First-principles data

Crystal & Space group & Functional & Result \\
\hline
CsSr2AtO6 & R3 & r²SCAN & closest At–O contact distance 2.01 Å; closest Sr–O contact distance 2.42 Å; closest Cs–O contact distance 2.82 Å \\
KCOF3 & P2_1/c & r²SCAN & closest C–O contact distance 1.22 Å; closest C–F contact distance 1.40 Å; closest K–O contact distance 2.71 Å \\
Sc2Bi & P4/nmm & r²SCAN & closest Sc–Bi contact distance 3.01 Å; shortest Sc–Sc distance 3.04 Å \\
K5NaO2Br2 & Amm2 & r²SCAN+rVV10 & closest Na–O contact distance 2.20 Å; closest K–O contact distance 2.59 Å; closest K–Br contact distance 3.43 Å \\
Ca3LaGa4 & P4/mmm & r²SCAN & closest Ca–Ga contact distance 3.15 Å; closest La–Ga contact distance 3.23 Å \\
KNaPuCl6 & P-31c & r²SCAN+rVV10 & closest Pu–Cl contact distance 2.60 Å; closest Na–Cl contact distance 2.77 Å; closest K–Cl contact distance 3.09 Å \\
Pt4ZnSi3 & Pm & r²SCAN & closest Pt–Si contact distance 2.38 Å; closest Pt–Zn contact distance 2.54 Å \\
K4RuO4 & I4/m & r²SCAN & closest Ru–O contact distance 1.90 Å; closest K–O contact distance 2.56 Å \\
C14H8Cl2F4Hg2O2 & Cc & r²SCAN+rVV10 & closest H–C contact distance 1.08 Å; closest C–O contact distance 1.21 Å; closest C–F contact distance 1.33 Å; shortest C–C distance 1.38 Å; closest Hg–C contact distance 2.06 Å; closest Hg–Cl contact distance 2.34 Å \\
Sc2PdGe2 & P4/mbm & r²SCAN & closest Pd–Ge contact distance 2.55 Å; closest Sc–Ge contact distance 2.74 Å \\
Tl4CdBr6 & P4/mnc & r²SCAN+rVV10 & closest Cd–Br contact distance 2.68 Å; closest Tl–Br contact distance 3.24 Å \\
ScRe2O6 & P2_1/c & r²SCAN & closest Re–O contact distance 1.94 Å; closest Sc–O contact distance 2.10 Å \\
Ta2NbW & P4/mmm & r²SCAN & closest Ta–Nb contact distance 2.83 Å; closest Ta–W contact distance 2.83 Å \\
YMgRhPd & F-43m & r²SCAN & closest Mg–Rh contact distance 2.87 Å; closest Y–Pd contact distance 2.87 Å; closest Y–Rh contact distance 2.87 Å \\
TmAgPb & P-62m & r²SCAN & closest Ag–Pb contact distance 2.85 Å; closest Tm–Pb contact distance 3.15 Å \\
Na2CaFeO4 & I-4 & r²SCAN+U & closest Fe–O contact distance 1.80 Å; closest Ca–O contact distance 2.26 Å; closest Na–O contact distance 2.28 Å \\
Cs3Pb2(CO3)3I & C2/m & r²SCAN & closest C–O contact distance 1.27 Å; closest Pb–O contact distance 2.31 Å; closest Cs–O contact distance 2.99 Å; closest Pb–I contact distance 3.61 Å \\
Mn4Zn5Ga2 & P2/m & r²SCAN & shortest Ga–Ga distance 2.51 Å; closest Zn–Ga contact distance 2.55 Å; shortest Zn–Zn distance 2.56 Å; closest Mn–Ga contact distance 2.63 Å; closest Mn–Zn contact distance 2.67 Å \\
Ba3Sn2Sb2 & C2/m & r²SCAN+rVV10 & closest Sn–Sb contact distance 2.84 Å; closest Ba–Sn contact distance 3.40 Å \\
SrCaSnCl6 & P4_2nm & r²SCAN+rVV10 & closest Ca–Cl contact distance 2.73 Å; closest Sn–Cl contact distance 2.82 Å; closest Sr–Cl contact distance 2.86 Å \\
NaSrZnF6 & P312 & r²SCAN & closest Zn–F contact distance 1.94 Å; closest Na–F contact distance 2.23 Å; closest Sr–F contact distance 2.43 Å \\
Tl3SrMn2Cl9 & P-3m1 & r²SCAN+U+rVV10 & closest Mn–Cl contact distance 2.45 Å; closest Sr–Cl contact distance 2.81 Å; closest Tl–Cl contact distance 3.26 Å \\
Na2TlCeI6 & R3 & r²SCAN+U & closest Ce–I contact distance 3.16 Å; closest Na–I contact distance 3.19 Å; closest Tl–I contact distance 3.43 Å \\
Zr2VAl & P4/mmm & r²SCAN & closest Zr–V contact distance 2.90 Å; closest Zr–Al contact distance 2.95 Å \\